Computed values

We ran DFT (PBEsol) on the (010) surface of In2GaN2As in Imm2 (5.6 Å film) and found that its surface energy is 0.99 J/m2.
When the (0 0 1) surface plane of β-molybdenum monoboride in Cmcm (6.1 Å thick layer) is calculated with DFT (PBEsol), the surface energy is 3.83 J/m2.
We ran MACE-MPA-0+D3(BJ) (machine-learned potential) on the (1 1 0) surface plane of Cd3SSe2 in Cmc21 (4.2 Å thick layer) and found that its surface energy is 0.39 J/m2.
When the (010) surface of Hf2VCN2 in Imm2 (8.9 Å film) is calculated with r2SCAN+rVV10 (remark: not the ground state; doubtful: it includes the strain energy of another functional's geometry), the surface energy is 1.79 J/m2.
We ran DFT (PBEsol) on the (010) surface of Sc4InN5 in Immm (9.1 Å film) (remark: doubtful: it includes the strain energy of another functional's geometry) and found that its surface energy is 1.25 J/m2.
When the (0001) surface of α-Ga2O3 in R-3c (9.0 Å film) is calculated with PBE+D3 (remark: doubtful: it includes the strain energy of another functional's geometry), the surface energy is 1.30 J/m2.
We ran BLYP on the (001) surface of rock-salt HfN in Fm-3m (13.5 Å film) (remark: doubtful: it includes the strain energy of another functional's geometry) and found that its surface energy is 1.06 J/m2.
We ran DFT (PBEsol) on the (0 1 0) surface plane of Hg2CdTe3 in Imm2 (6.9 Å thick layer) (remark: doubtful: the reference from which the result counts may be unsound) and found that its surface energy is 0.20 J/m2.
We ran r2SCAN+SOC on the (1 0 0) surface plane of Rh2Ru5 in C2/m (4.4 Å thick layer) (remark: doubtful: it includes the strain energy of another functional's geometry) and found that its surface energy is 2.81 J/m2.
We ran DFT (PBE) on the (11-20) surface of CdNiO2 in P3m1 (6.5 Å film) (remark: doubtful: it includes the strain energy of another functional's geometry) and found that its surface energy is 0.59 J/m2.
Measurements on Pb (Fm-3m) find a mean surface energy of 0.62 J/m² (high temperature, printed temperature unit doubtful). We ran PET-OMat-S (machine-learned potential) on the (0001) surface of hcp Pb in P63/mmc (14.6 Å film) and found that its surface energy is 0.25 J/m2.
We ran DFT (PBE) on the (11-20) surface plane of ordered AlP0.5As0.5 in R3m (6.0 Å thick layer) and found that its surface energy is 0.84 J/m2.
We ran DFT (PBE) on the (1 1 0) surface plane of CsCl-type FeCo (5.9 Å thick layer) (remark: doubtful: it includes the strain energy of another functional's geometry) and found that its surface energy is 2.63 J/m2.
When the (100) surface of TaGa2Al in I-4m2 (7.6 Å film) is calculated with DFT (PBEsol), the surface energy is 1.92 J/m2.
When the (100) surface of SrNi2Ge2 in I4/mmm (4.1 Å film) is calculated with vdW-DF-C09 (remark: doubtful: it includes the strain energy of another functional's geometry), the surface energy is 1.40 J/m2.
We ran DFT (PBEsol) on the (110) surface of MoFeCuMg in P4mm (5.6 Å film) and found that its surface energy is 1.89 J/m2.
When the (11-20) surface plane of ordered Na0.75Li0.25S in P-6m2 (6.5 Å thick layer) is calculated with vdW-DF (remark: doubtful: it includes the strain energy of another functional's geometry), the surface energy is 0.51 J/m2.
When the (11-20) surface plane of WTaN2 in P3m1 (9.1 Å thick layer) is calculated with DFT (PBEsol), the surface energy is 1.36 J/m2.
When the (0 1 0) surface plane of Ti2Hf2CN in Cmmm (7.6 Å thick layer) is calculated with SevenNet-l3i5 (machine-learned potential), the surface energy is 1.62 J/m2.
We ran DFT (PBE) on the (100) surface of B3Al2As5 in C2 (12.4 Å film) and found that its surface energy is 1.29 J/m2.
We ran PET-OMAD-S (machine-learned potential) on the (0 0 1) surface plane of HgAg2Sr in Cmcm (3.8 Å thick layer) and found that its surface energy is 0.79 J/m2.
When the (110) surface of TiPtSi in F-43m (4.2 Å film) is calculated with DFT (PBE), the surface energy is 1.95 J/m2.
When the (100) surface of TaNbP2 in Imm2 (8.3 Å film) is calculated with DFT (r2SCAN), the surface energy is 2.90 J/m2.
When the (11-20) surface plane of vanadium aluminum carbide MAX phase in P63/mmc (4.3 Å thick layer) is calculated with DFT (PBEsol), the surface energy is 2.99 J/m2.
We ran SevenNet-0 (machine-learned potential) on the (0 1 0) surface plane of ordered Sn0.5Ge0.5O2 in Cmmm (6.6 Å thick layer) and found that its surface energy is 0.81 J/m2.
When the (11-20) surface of AlH3 in R-3c (4.5 Å film) is calculated with PBEsol+D3(BJ) (remark: doubtful: it includes the strain energy of another functional's geometry), the surface energy is 0.83 J/m2.
We ran DFT (PBEsol) on the (11-20) surface plane of lithium gallium sulfide (LiGaS2) in P3m1 (11.4 Å thick layer) and found that its surface energy is 0.27 J/m2.
When the (0 0 1) surface plane of NiPdSi2 in P21/m (17.8 Å thick layer) is calculated with DFT (PBE), the surface energy is 1.64 J/m2.
We ran PET-OMAD-S (machine-learned potential) on the (1 1 0) surface plane of SnTiS4 in Imma (7.5 Å thick layer) and found that its surface energy is 0.38 J/m2.
We ran DFT (r2SCAN) on the (1 0 1) surface plane of CoNb4Si in P4/mcc (5.8 Å thick layer) (remark: doubtful: it includes the strain energy of another functional's geometry) and found that its surface energy is 2.55 J/m2.
We ran PW91 on the (0 1 0) surface plane of MoTi in Cmmm (11.7 Å thick layer) (remark: doubtful: it includes the strain energy of another functional's geometry) and found that its surface energy is 2.13 J/m2.
When the (1 0 0) surface plane of ordered Ga0.8Al0.2Sb in Imm2 (4.4 Å thick layer) is calculated with MACE-MPA-0 (machine-learned potential), the surface energy is 0.39 J/m2.